DFT results

1. short-circuited metal-insulator-metal stack (metal: Al(111), insulator: wurtzite AlN(0001)), 8 cation planes thick, fcc Al strained to fit the film, abrupt single-domain model, polarized from bottom to top, with one N vacancy in the layer of cation plane 6 from the bottom, one per 58 Å², neutral cell, planes counted from the interface that the polarization points away from: r2SCAN+rVV10 (remark: not checked against measurements; an electrode reconstructed) band shift ΔE in cation layer 1 (defective minus pristine, Fermi levels aligned) -0.23 eV, band shift ΔE in cation layer 2 (defective minus pristine, Fermi levels aligned) -0.46 eV, band shift ΔE in cation layer 3 (defective minus pristine, Fermi levels aligned) -0.69 eV, band shift ΔE in cation layer 4 (defective minus pristine, Fermi levels aligned) -0.93 eV, band shift ΔE in cation layer 5 (defective minus pristine, Fermi levels aligned) -1.16 eV, band shift ΔE in cation layer 6 (defective minus pristine, Fermi levels aligned) -1.29 eV
2. a shorted capacitor of polar (Pca21) Hf0.5Zr0.5O2 (001) between W(110) electrodes, 8 cation planes thick, ordered alloy, bcc W strained to fit the film, abrupt single-domain model, polarization counted from cubic fluorite, polarized from bottom to top, with one added O atom between cation planes 1 and 2 from the bottom, one per 79 Å², neutral cell, planes counted from the interface that the polarization points away from: r2SCAN+rVV10 (remark: not checked against measurements) band shift ΔE in cation layer 1 (defective minus pristine, Fermi levels aligned) 0.44 eV, band shift ΔE in cation layer 2 (defective minus pristine, Fermi levels aligned) 0.58 eV, band shift ΔE in cation layer 3 (defective minus pristine, Fermi levels aligned) 0.60 eV, band shift ΔE in cation layer 4 (defective minus pristine, Fermi levels aligned) 0.60 eV, band shift ΔE in cation layer 5 (defective minus pristine, Fermi levels aligned) 0.47 eV, band shift ΔE in cation layer 6 (defective minus pristine, Fermi levels aligned) 0.33 eV
3. ferroelectric Pca2_1 ZrO₂(001) film sandwiched between Ru(0001) electrodes under short-circuit conditions, 8 cation planes thick, hcp Ru strained to fit the film, abrupt single-domain model, polarization counted from cubic fluorite, polarized from bottom to top, with one O moved from the film's outermost layer into the electrode at the top interface, one per 80 Å², neutral cell, planes counted from the interface that the polarization points away from: r2SCAN+rVV10 (remark: not checked against measurements; the electrode is strained by up to 5.5%) band shift ΔE in cation layer 1 (defective minus pristine, Fermi levels aligned) -0.06 eV, band shift ΔE in cation layer 2 (defective minus pristine, Fermi levels aligned) -0.10 eV, band shift ΔE in cation layer 3 (defective minus pristine, Fermi levels aligned) -0.14 eV, band shift ΔE in cation layer 4 (defective minus pristine, Fermi levels aligned) -0.18 eV, band shift ΔE in cation layer 5 (defective minus pristine, Fermi levels aligned) -0.23 eV, band shift ΔE in cation layer 6 (defective minus pristine, Fermi levels aligned) -0.28 eV